Simulation summary

[r²SCAN] tetragonal ZnCo2Lu3 [P4/mmm]: elastic constant C13 = 53.99 GPa, elastic constant C33 = 124.9 GPa, elastic constant C44 = 55.13 GPa, largest spin moment on one atom = 1.286 μB, Poisson's ratio (Hill average) = 0.243, longitudinal speed of sound in a polycrystal = 3.776 km/s
[GGA-PBEsol] rhombohedral MoMn3Nb2 [R-3m]: elastic constant C13 = 170.2 GPa, elastic constant C33 = 337.1 GPa, elastic constant C44 = 66.07 GPa, largest spin moment on one atom = 1.066 μB, Poisson's ratio (Hill average) = 0.348, longitudinal speed of sound in a polycrystal = 6.015 km/s
[HSE] tetragonal ordered TiIn0.5Al0.5 [P4/mmm]: elastic constant C13 = 69.71 GPa, elastic constant C33 = 188.8 GPa, elastic constant C44 = 96.13 GPa, Poisson's ratio (Hill average) = 0.238, longitudinal speed of sound in a polycrystal = 6.113 km/s, transverse speed of sound in a polycrystal = 3.583 km/s
[GGA-PBEsol] rhombohedral Cu2AuBa [R-3m]: elastic constant C13 = 23.52 GPa, elastic constant C33 = 80.83 GPa, elastic constant C44 = 9.27 GPa, Poisson's ratio (Hill average) = 0.371, longitudinal speed of sound in a polycrystal = 3.130 km/s, transverse speed of sound in a polycrystal = 1.416 km/s
[rev-vdW-DF2] hexagonal ordered Ga0.5Al0.5Se [P-6m2]: elastic constant C13 = 10.04 GPa, elastic constant C33 = 34.41 GPa, elastic constant C44 = 9.24 GPa, Poisson's ratio (Hill average) = 0.245
[r²SCAN] HfGaS2 [R-3m]: elastic constant C13 = 3.85 GPa, elastic constant C33 = 74.65 GPa, elastic constant C44 = 3.17 GPa, Poisson's ratio (Hill average) = 0.315
[GGA-PBEsol] trigonal Zn5MgSe6 [P3m1]: elastic constant C13 = 37.75 GPa, elastic constant C33 = 112.1 GPa, elastic constant C44 = 20.32 GPa, Poisson's ratio (Hill average) = 0.321, longitudinal speed of sound in a polycrystal = 4.380 km/s, transverse speed of sound in a polycrystal = 2.248 km/s
[GGA-PBEsol] tetragonal ordered Mg0.25Cd0.5Zn0.25S [P-42m]: elastic constant C13 = 56.70 GPa, elastic constant C33 = 78.99 GPa, elastic constant C44 = 30.53 GPa, Poisson's ratio (Hill average) = 0.354, longitudinal speed of sound in a polycrystal = 4.782 km/s, transverse speed of sound in a polycrystal = 2.270 km/s
[GGA-PBEsol] InGa3P2As2 [R3m], at 8 GPa: elastic constant C13 = 67.64 GPa, elastic constant C33 = 191.0 GPa, elastic constant C44 = 34.36 GPa, Poisson's ratio (Hill average) = 0.325, longitudinal speed of sound in a polycrystal = 5.463 km/s, transverse speed of sound in a polycrystal = 2.782 km/s
[HSE] tetragonal BiGaCo2Nb2 [I-42d]: elastic constant C13 = 100.5 GPa, elastic constant C33 = 307.3 GPa, elastic constant C44 = 76.06 GPa, Poisson's ratio (Hill average) = 0.283, longitudinal speed of sound in a polycrystal = 5.456 km/s, transverse speed of sound in a polycrystal = 3.002 km/s
[GGA-PBEsol] trigonal ZnLiNaTe2 [P3m1]: elastic constant C13 = 14.14 GPa, elastic constant C33 = 40.30 GPa, elastic constant C44 = 11.53 GPa, Poisson's ratio (Hill average) = 0.278, longitudinal speed of sound in a polycrystal = 3.212 km/s, transverse speed of sound in a polycrystal = 1.782 km/s
[GGA-PBEsol] Mn4FePtCo4 [P4mm]: elastic constant C13 = 189.2 GPa, elastic constant C33 = 285.9 GPa, elastic constant C44 = 145.3 GPa, largest spin moment on one atom = 2.736 μB, Poisson's ratio (Hill average) = 0.306, longitudinal speed of sound in a polycrystal = 5.850 km/s
[AM05] NiAs-type PtSn [P63/mmc]: elastic constant C13 = 96.61 GPa, elastic constant C33 = 301.3 GPa, elastic constant C44 = 67.61 GPa, Poisson's ratio (Hill average) = 0.373, longitudinal speed of sound in a polycrystal = 3.922 km/s, transverse speed of sound in a polycrystal = 1.767 km/s
[HSE] tetragonal Al3MgEu [I-4m2]: elastic constant C13 = 28.09 GPa, elastic constant C33 = 115.1 GPa, elastic constant C44 = 49.16 GPa, largest spin moment on one atom = 7.004 μB, Poisson's ratio (Hill average) = 0.185, longitudinal speed of sound in a polycrystal = 5.330 km/s
[GGA-PBEsol] trigonal Bi2PbO6 [P-31m]: elastic constant C13 = 55.23 GPa, elastic constant C33 = 79.22 GPa, elastic constant C44 = 37.32 GPa, Poisson's ratio (Hill average) = 0.314, longitudinal speed of sound in a polycrystal = 3.970 km/s, transverse speed of sound in a polycrystal = 2.069 km/s
[GGA-PBEsol] Ni2CuSn [P4/mmm], on the lattice of Pd2CuSn: elastic constant C13 = 48.81 GPa, elastic constant C33 = 108.7 GPa, elastic constant C44 = 38.34 GPa, largest spin moment on one atom = 0.000 μB, Poisson's ratio (Hill average) = 0.280, longitudinal speed of sound in a polycrystal = 3.735 km/s